Simulation summary

Q: What does r2SCAN on r2SCAN+rVV10 geometries give for a surface Ru atom (bonded to 9 Ru, and to Ti of the adsorbate; 0.1 Å below the adsorbate-free surface's top heavy atom) beside intact adsorbed TiCl4 on bare (0001)-oriented ruthenium surface (adsorption density 0.99 nm⁻²)?
A: The Bader charge on Ru in the ground state is -0.30 e and the QTAIM charge of Ru in the presence of the core hole, including the hole's charge is -0.56 e.

Task: estimate the r2SCAN on r2SCAN+rVV10 geometries result for a surface Ru atom (bonded to 6 Al and 4 Ru, and to 2 O of the adsorbate; 0.1 Å above the adsorbate-free surface's top heavy atom) beside reacted O3 (split into 3 × O (on Al and Ru)) on bare RuAl(110) (coverage 1.00 per nm²) (remark: other products may be lower).
Answer: Bader charge on Ru in the ground state -0.73 e and QTAIM charge of Ru in the presence of the core hole, including the hole's charge -0.76 e